DFT results

| Formula | Space group | System | Theory | Remark | Result |
|---|---|---|---|---|---|
| KMgAgS2 | P2/c | neutral O interstitial (O_i), 40-atom cell | DD-r2SCANH | - | calculated maximum gap around the Fermi energy 4.315 eV; calculated E_LUMO − E_HOMO 4.315 eV |
| ZnLaSn | I4/mmm | - | r2SCAN+SOC | doubtful | density of states within about 0.4 eV of the Fermi energy 0.513 states/eV per atom |
| (010)-oriented monoclinic scandium oxyfluoride surface | P21/c | 7.7 Å film | DFT-LDA | doubtful: it includes the strain energy of another functional's geometry | E_surf 2.2 J m⁻² |
| FePt2 | - | thin (10-10)-oriented layer, about 15 Å thick, with Mn for the outermost Fe | HSE | - | net spin moment 1.5 μB/atom |
| AgCuGa2Te3Se | P1 | - | HSE | - | ρ 5.777 g/cc; average nearest-neighbor distance 2.544 Å; lattice parameter a 6.092 Å; b-axis lattice constant 6.136 Å; c 7.308 Å; mean Te–neighbor distance (4 nearest neighbors) 2.664 Å |
| CsMg4PAs2 | P4/mmm | Te substituting for P, 1 in 4 | r2SCAN+rVV10 | - | calculated maximum gap around the Fermi energy 1.415 eV; calculated E_LUMO − E_HOMO 0.000 eV |
| plutonium monoantimonide (PuSb) | Fm-3m | (001) facet, 12.3 Å film | BLYP | - | density of states within about 0.2 eV of the Fermi energy 3.439 states/eV per atom; spin polarization ratio near the Fermi energy 97.47 %; maximum atom-resolved spin moment 5.082 μ_B |
| La5Ni2Sb | Fmmm | Si substituting for Sb, 1 in 4 | GGA-PBEsol | - | density of states within about 0.4 eV of the Fermi energy 1.189 states/eV per atom |